{"formula": "C1b MnAuSn", "xc": "r²SCAN", "rms atomic displacement of manganese per Cartesian direction at 298 K [Å]": 0.102, "rms atomic displacement of gold per Cartesian direction at 298 K [Å]": 0.096, "rms atomic displacement of tin per Cartesian direction at 298 K [Å]": 0.093}
{"formula": "CrNb4S8", "sg": "#194", "xc": "r²SCAN", "rms atomic displacement of chromium per Cartesian direction at 298 K [Å]": 0.068, "rms atomic displacement of niobium per Cartesian direction at 298 K [Å]": 0.061, "rms atomic displacement of sulfur per Cartesian direction at 298 K [Å]": 0.070}
{"formula": "Cr3IrN", "sg": "Pm-3m", "xc": "r²SCAN", "rms atomic displacement of chromium per Cartesian direction at 298 K [Å]": 0.070, "rms atomic displacement of iridium per Cartesian direction at 298 K [Å]": 0.062, "rms atomic displacement of nitrogen per Cartesian direction at 298 K [Å]": 0.060}
{"formula": "barium manganese arsenide (BaMn2As2)", "sg": "#139", "xc": "r²SCAN", "rms atomic displacement of barium per Cartesian direction at 298 K [Å]": 0.116, "rms atomic displacement of manganese per Cartesian direction at 298 K [Å]": 0.096, "rms atomic displacement of arsenic per Cartesian direction at 298 K [Å]": 0.094}
{"formula": "Mg14CoFeO16", "sg": "#123", "xc": "r2SCAN+U", "rms atomic displacement of magnesium per Cartesian direction at 298 K [Å]": 0.064, "rms atomic displacement of cobalt per Cartesian direction at 298 K [Å]": 0.060, "rms atomic displacement of iron per Cartesian direction at 298 K [Å]": 0.061, "rms atomic displacement of oxygen per Cartesian direction at 298 K [Å]": 0.064}
{"formula": "Ba(OCN)I", "sg": "#62", "xc": "r²SCAN", "rms atomic displacement of barium per Cartesian direction at 298 K [Å]": 0.118, "rms atomic displacement of carbon per Cartesian direction at 298 K [Å]": 0.125, "rms atomic displacement of oxygen per Cartesian direction at 298 K [Å]": 0.147, "rms atomic displacement of nitrogen per Cartesian direction at 298 K [Å]": 0.140, "rms atomic displacement of iodine per Cartesian direction at 298 K [Å]": 0.132}
{"formula": "Ca3N2", "sg": "R-3c", "xc": "r²SCAN", "rms atomic displacement of calcium per Cartesian direction at 298 K [Å]": 0.087, "rms atomic displacement of nitrogen per Cartesian direction at 298 K [Å]": 0.091}
{"formula": "KNiGa2(PO4)3·2H2O", "sg": "C2/c", "xc": "r2SCAN+U", "rms atomic displacement of potassium per Cartesian direction at 298 K [Å]": 0.221, "rms atomic displacement of nickel per Cartesian direction at 298 K [Å]": 0.086, "rms atomic displacement of gallium per Cartesian direction at 298 K [Å]": 0.073, "rms atomic displacement of hydrogen per Cartesian direction at 298 K [Å]": 0.172, "rms atomic displacement of phosphorus per Cartesian direction at 298 K [Å]": 0.076, "rms atomic displacement of oxygen per Cartesian direction at 298 K [Å]": 0.104}
{"formula": "CuCoAlSe4", "sg": "#91", "xc": "r²SCAN", "rms atomic displacement of copper per Cartesian direction at 298 K [Å]": 0.098, "rms atomic displacement of cobalt per Cartesian direction at 298 K [Å]": 0.082, "rms atomic displacement of aluminum per Cartesian direction at 298 K [Å]": 0.098, "rms atomic displacement of selenium per Cartesian direction at 298 K [Å]": 0.084}
{"formula": "Sn3(P2O7)2", "sg": "#14", "xc": "r²SCAN", "rms atomic displacement of tin per Cartesian direction at 298 K [Å]": 0.107, "rms atomic displacement of phosphorus per Cartesian direction at 298 K [Å]": 0.096, "rms atomic displacement of oxygen per Cartesian direction at 298 K [Å]": 0.119}
{"formula": "Cs3AuGe4", "sg": "#59", "xc": "r²SCAN", "rms atomic displacement of cesium per Cartesian direction at 298 K [Å]": 0.194, "rms atomic displacement of gold per Cartesian direction at 298 K [Å]": 0.141, "rms atomic displacement of germanium per Cartesian direction at 298 K [Å]": 0.152}
{"formula": "MnCo4Al5", "sg": "#123", "xc": "r²SCAN", "rms atomic displacement of manganese per Cartesian direction at 298 K [Å]": 0.063, "rms atomic displacement of cobalt per Cartesian direction at 298 K [Å]": 0.059, "rms atomic displacement of aluminum per Cartesian direction at 298 K [Å]": 0.063}
{"formula": "Sr2Sc2(B2O5)(BO3)2", "sg": "#2", "xc": "r²SCAN", "rms atomic displacement of strontium per Cartesian direction at 298 K [Å]": 0.089, "rms atomic displacement of scandium per Cartesian direction at 298 K [Å]": 0.072, "rms atomic displacement of boron per Cartesian direction at 298 K [Å]": 0.078, "rms atomic displacement of oxygen per Cartesian direction at 298 K [Å]": 0.109}
{"formula": "magnesium cobaltite (MgCo2O4)", "sg": "#227", "xc": "r2SCAN+U", "rms atomic displacement of magnesium per Cartesian direction at 298 K [Å]": 0.066, "rms atomic displacement of cobalt per Cartesian direction at 298 K [Å]": 0.051, "rms atomic displacement of oxygen per Cartesian direction at 298 K [Å]": 0.063}
{"formula": "Pr2NiO4", "sg": "P42/ncm", "xc": "r2SCAN+U", "rms atomic displacement of praseodymium per Cartesian direction at 298 K [Å]": 0.072, "rms atomic displacement of nickel per Cartesian direction at 298 K [Å]": 0.070, "rms atomic displacement of oxygen per Cartesian direction at 298 K [Å]": 0.091}
{"formula": "α-manganese(II) sulfide", "sg": "#225", "xc": "r²SCAN", "rms atomic displacement of manganese per Cartesian direction at 298 K [Å]": 0.106, "rms atomic displacement of sulfur per Cartesian direction at 298 K [Å]": 0.087}
{"formula": "AgInSiSe4", "sg": "#82", "xc": "r2SCAN+rVV10", "rms atomic displacement of silver per Cartesian direction at 298 K [Å]": 0.156, "rms atomic displacement of indium per Cartesian direction at 298 K [Å]": 0.118, "rms atomic displacement of silicon per Cartesian direction at 298 K [Å]": 0.101, "rms atomic displacement of selenium per Cartesian direction at 298 K [Å]": 0.113}
{"formula": "V5Sb4", "sg": "#87", "xc": "r²SCAN", "rms atomic displacement of vanadium per Cartesian direction at 298 K [Å]": 0.079, "rms atomic displacement of antimony per Cartesian direction at 298 K [Å]": 0.079}
{"formula": "CaAgF3", "sg": "#62", "xc": "r²SCAN", "rms atomic displacement of silver per Cartesian direction at 298 K [Å]": 0.146, "rms atomic displacement of calcium per Cartesian direction at 298 K [Å]": 0.106, "rms atomic displacement of fluorine per Cartesian direction at 298 K [Å]": 0.165}
{"formula": "Fr2AgCmCl6", "sg": "#225", "xc": "r2SCAN+rVV10", "rms atomic displacement of francium per Cartesian direction at 298 K [Å]": 0.170, "rms atomic displacement of silver per Cartesian direction at 298 K [Å]": 0.140, "rms vibrational amplitude of curium atoms along a single axis at 298 K [Å]": 0.116, "rms atomic displacement of chlorine per Cartesian direction at 298 K [Å]": 0.184}
{"formula": "Ca4RhO6", "sg": "#167", "xc": "r²SCAN", "rms atomic displacement of calcium per Cartesian direction at 298 K [Å]": 0.080, "rms atomic displacement of rhodium per Cartesian direction at 298 K [Å]": 0.058, "rms atomic displacement of oxygen per Cartesian direction at 298 K [Å]": 0.085}
{"formula": "In2GeTe", "sg": "I-42d", "xc": "r2SCAN+rVV10", "rms atomic displacement of indium per Cartesian direction at 298 K [Å]": 0.132, "rms atomic displacement of germanium per Cartesian direction at 298 K [Å]": 0.123, "rms atomic displacement of tellurium per Cartesian direction at 298 K [Å]": 0.116}
{"formula": "BiSiSe3", "sg": "#148", "xc": "r2SCAN+rVV10", "rms atomic displacement of bismuth per Cartesian direction at 298 K [Å]": 0.131, "rms atomic displacement of silicon per Cartesian direction at 298 K [Å]": 0.113, "rms atomic displacement of selenium per Cartesian direction at 298 K [Å]": 0.124}
{"formula": "BaCdAsF", "sg": "#129", "xc": "r²SCAN", "rms atomic displacement of barium per Cartesian direction at 298 K [Å]": 0.102, "rms atomic displacement of cadmium per Cartesian direction at 298 K [Å]": 0.111, "rms atomic displacement of arsenic per Cartesian direction at 298 K [Å]": 0.100, "rms atomic displacement of fluorine per Cartesian direction at 298 K [Å]": 0.115}